Simulation summary

Crystal  Symmetry  Functional  Result
BaTe<sub>2</sub>O<sub>6</sub>  Cmcm, #63  r²SCAN+rVV10  rigidity modulus 41 GPa; Young's modulus E 107 GPa
Gd2S3-type Y2O3  Pnma  r2SCAN meta-GGA  net spin moment 0.0 Bohr magnetons per atom
scandium copper phosphide ScCu<sub>2</sub>P<sub>2</sub>  P-3m1, #164  r2SCAN meta-GGA  rigidity modulus 50 GPa; Young's modulus E 132 GPa
orthorhombic Ni<sub>3</sub>(AsO<sub>4</sub>)<sub>2</sub>  -  r²SCAN+DMFT at 600 K  smaller of the magnetic-ion shares of the valence and conduction band edge states in DMFT, taken as 0 when no gap exists or a wide band sets it 0.00 %